[DFT-r2SCAN] F dopant at the O site of amorphous Ga-Zn-O with cation ratio Ga:Zn = 1:2, at an O site originally bonded to Ga at 1.86 Å, Ga at 1.88 Å, Zn at 1.96 Å (remark: a learned potential made the glass; not checked against measurements; one site in one model): reaction energy ΔE for V_O (charge 0) + ½F2 → filled site (charge +1) with EF at the conduction band minimum (negative if favourable) = -4.69 eV, reaction energy ΔE for V_O (charge +2) + ½F2 → filled site (charge +1) with EF at the conduction band minimum (negative if favourable) = -5.17 eV